Simulation summary

| Formula | System | Functional | Remark | O 1s binding energy (referenced to the vacuum level of the adsorbate-free surface, calibrated to one measured line) [eV] | O 1s core-level shift with respect to the substrate line [eV] |
|---|---|---|---|---|---|
| OH-terminated m-HfO₂(1̄11) (terminal OH: 2.3 nm⁻², bridging OH: 2.3 nm⁻²) | surface O atom (bonded to 3 Hf, and to Sn of the adsorbate; 1.3 Å below the adsorbate-free surface's top heavy atom) beside the adsorbed product of the step O-Sn(NMe2)3* + H2O → O-Sn(NMe2)2(OH)* + HNMe2 (earlier: Sn(NMe2)4 binds at O-H and loses NMe2 as HNMe2), adsorbed at an areal density of 0.76/nm² | PBEsol ΔSCF on r2SCAN+rVV10 geometries | its lab check passed, but had no case like this; the product may have lower forms | 535.25 | -0.10 |